DFT results

crystal & space group & system & functional & average outward movement of the atoms coordinating the defect site [Å] & maximum change in position of a host atom [Å] \\
\hline
ordered Sb2Se1.5Te1.5 & P-1 & neutral antimony vacancy defect (Vac(Sb)) (next to 2 Se and 4 Te), simulation box of 30 atoms & PBE+D3(BJ) & 0.003 & 0.359 \\
Ga2Te2S & Cc & neutral Ga vacancy (next to 2 S and 2 Te), 40-atom cell & DFT-PBE & -0.196 & 1.363 \\
ordered Hf0.5Zr0.5O2 & Pmn2_1 & neutral zirconium vacancy defect (Vac(Zr)), simulation box of 24 atoms & DFT (r2SCAN) & 0.178 & 0.463 \\
ordered Sc0.8Al0.2N & C2/m & neutral scandium vacancy defect (Vac(Sc)) (site 1 of 2), simulation box of 30 atoms & DFT (r2SCAN) & 0.133 & 0.218 \\
Mg3NH3 & Pm-3m & neutral magnesium vacancy defect (Vac(Mg)), simulation box of 56 atoms & DFT-PBEsol & 0.119 & 0.153 \\
L12 Pt3Ni & Pm-3m & neutral Ni-on-Pt antisite, 32-atom cell & DFT-PBE & -0.035 & 0.045 \\
Ge7S2SeTe4 & Cm & neutral germanium vacancy defect (Vac(Ge)) (site 6 of 7), simulation box of 42 atoms & DFT-PBE & 0.080 & 0.413 \\
ordered Sn0.125Si0.875 & R3 & neutral tin vacancy defect (Vac(Sn)), simulation box of 32 atoms & DFT-PBEsol & -0.512 & 1.600 \\